First-principles data

When a (001)-oriented SrTiO3/BaTiO3 perovskite superlattice (1/3 cation-layer stacking, stress-free) is calculated with PBEsol (remark: not checked against measurements), the energy with respect to 0.25 SrTiO3 + 0.75 BaTiO3 in their perovskite phases is 8.5 meV per formula unit.